PtBr$_{2}$ (platinum bromide) (P2$_{1}$/c)
functional: DFT-PBEsol
highest zone-centre vibration of the computed cell: 249.3 cm⁻¹

AgCuZnSiTe$_{2}$Se$_{2}$ (P1)
functional: DFT-HSE06
highest zone-centre vibration of the computed cell: 383.7 cm⁻¹
energy of mixing from AgCuZnSiSe4 and AgCuZnSiTe4 in the I-4 structure: 12.18 meV/atom